Calculated properties

According to TM, a neutral N vacancy (site 1 of 7) in Al8N7P [Cm] (32-atom cell, from the pure elements) (remark: doubtful: it includes the strain energy of another functional's geometry) has an E$_f$ of 5.1 eV. According to r2SCAN+D3(BJ)-ATM, a neutral O vacancy (next to 3 Mg and 1 Ti) in Mg$_4$TiSiO$_8$ [C2/m] (28 atoms per supercell, pure elements as reference) has an E$_f$ of 6.9 eV. According to WC, a neutral Zn vacancy (site 1 of 4) in CdZn4S2Te3 [Cm] (30-atom cell, from the pure elements) (remark: doubtful: it includes the strain energy of another functional's geometry) has an E$_f$ of 2.3 eV. At the DFT-r2SCAN level, a neutral Li vacancy in LiCa$_2$RuO$_6$ [P2$_1$/c] (40 atoms per supercell, pure elements as reference) shows an E$_f$ of 4.8 eV.